{"compound": "rhodium metal", "space_group": "Fm-3m", "system": "sheared along [11-2] on the (111) plane with hydrostatic pressure held at 4 GPa, remaining stresses relaxed, stress and strain referenced to the hydrostatically compressed crystal", "method": "DFT-r2SCAN", "distance between the Rh-Rh neighbours that the load stretches most (at 0% shear strain) [Å]": 2.675, "distance between the Rh-Rh neighbours that the load stretches most (at 1.4% shear strain) [Å]": 2.692, "distance between the Rh-Rh neighbours that the load stretches most (at 3.5% shear strain) [Å]": 2.718, "distance between the Rh-Rh neighbours that the load stretches most (at 7% shear strain) [Å]": 2.765, "distance between the Rh-Rh neighbours that the load stretches most (at 10.5% shear strain) [Å]": 2.817, "distance between the Rh-Rh neighbours that the load stretches most (at 12.2% shear strain) [Å]": 2.845}